Simulation summary

1. La4Ni3Pb4 (space group R3), K atom occupying a La lattice site (7-fold site), on 1 of 12 sublattice sites: PET-MAD-S 1.6 (machine-learned potential) substitutional energy 1.3 eV
2. CuGa2AsSe2 (space group I-4m2), Cl atom occupying a Se lattice site, on 1 of 10 sublattice sites: DFT (PBEsol) substitutional energy 0.7 eV
3. Ga3Al4P2As5 (space group R3m), Te atom occupying an As lattice site (site 1 of 5), on 1 of 15 sublattice sites: DFT (PBEsol) substitutional energy 1.0 eV
4. Rh2Cu (space group P-3m1), Co atom occupying a Cu lattice site, on 1 of 9 sublattice sites: DFT (PBEsol) substitutional energy 0.4 eV
5. ordered AlAs0.75Sb0.25 (space group Cm), S atom occupying an As lattice site (site 3 of 4), on 1 of 12 sublattice sites: MACE-MPA-0 (machine-learned potential) substitutional energy -0.4 eV
6. Sc3In2GaN6 (space group P-3m1), O atom occupying a N lattice site (next to 3 Ga and 3 In), on 1 of 18 sublattice sites: hybrid DFT (HSE06) (remark: doubtful: it includes the strain energy of another functional's geometry) substitutional energy -2.3 eV
7. ordered Ta1.75Nb0.25N (space group P3m1), B atom occupying a N lattice site (site 4 of 4), on 1 of 16 sublattice sites: hybrid DFT (HSE06) substitutional energy 0.4 eV
8. La2Pd3TiSn4 (space group C222), In substituting for Sn (site 2 of 3), 1 in 12: DFT (r2SCAN) substitutional energy 0.0 eV
9. orthorhombic MgSiN2 (space group Pna21), Mn substituting for Si, 1 in 8: DFT (r2SCAN) substitutional energy 3.7 eV
10. Cu2HgSiSe4 (space group Pmn21), Mo atom occupying a Cu lattice site, on 1 of 8 sublattice sites: DFT (PBEsol) substitutional energy 3.1 eV
11. ZnTe (space group P6422), Au atom occupying a Zn lattice site, on 1 of 12 sublattice sites: DFT (PBEsol) (remark: doubtful) substitutional energy 0.9 eV
12. BiO2 (space group Pnna), As atom occupying a Bi lattice site (site 1 of 2), on 1 of 16 sublattice sites: vdW-DF-cx (remark: doubtful: it includes the strain energy of another functional's geometry) substitutional energy 0.7 eV
13. InAl5As3Sb3 (space group P3m1), Ge atom occupying a Sb lattice site (site 3 of 3), on 1 of 9 sublattice sites: PBEsol+D3(BJ) (remark: doubtful) substitutional energy 0.4 eV
14. CoAgAl2 (space group P-3m1), Sn atom occupying an Al lattice site, on 1 of 18 sublattice sites: DFT (r2SCAN) (remark: doubtful) substitutional energy 1.2 eV
15. CaTaAs2 (space group R-3m), La atom occupying a Ca lattice site, on 1 of 7 sublattice sites: hybrid DFT (HSE06) substitutional energy -0.7 eV
16. B4C (space group Cm), Ga atom occupying a C lattice site (site 1 of 3), on 1 of 12 sublattice sites: hybrid DFT (HSE06) (remark: doubtful: it includes the strain energy of another functional's geometry) substitutional energy 4.3 eV
17. MgHg2Te3 (space group Imm2), Ga atom occupying a Mg lattice site, on 1 of 5 sublattice sites: DFT-LDA (remark: doubtful: it includes the strain energy of another functional's geometry) substitutional energy 1.4 eV
18. B2 RuAl, Sb atom occupying a Ru lattice site, on 1 of 16 sublattice sites: PET-MAD-S 1.6 (machine-learned potential) substitutional energy 1.6 eV
19. Al4NPAs2 (space group Pmm2), O atom occupying a N lattice site, on 1 of 4 sublattice sites: DFT (PBEsol) substitutional energy -2.5 eV
20. AgIn2AsS2 (space group I-4m2), Te atom occupying an As lattice site, on 1 of 5 sublattice sites: r2SCAN+rVV10 (remark: doubtful: it includes the strain energy of another functional's geometry) substitutional energy 0.7 eV
21. Nb4ZnSi (space group P4/mcc), In substituting for Si, 1 in 4: hybrid DFT (HSE06) substitutional energy 3.4 eV
22. MgLa2GeO6 (space group R-3), Hf substituting for Mg, 1 in 4: SOGGA substitutional energy 2.6 eV
23. HPb2PF10 (space group P-1), Sb atom occupying a Pb lattice site, on 1 of 4 sublattice sites: DFT-LDA (remark: doubtful: it includes the strain energy of another functional's geometry) substitutional energy 2.9 eV
24. Sb2SSeTe, Ge atom occupying a Sb lattice site (site 4 of 6) in a sheet, on 1 of 18 sublattice sites: optB86b-vdW (remark: doubtful: it includes the strain energy of another functional's geometry) substitutional energy 0.7 eV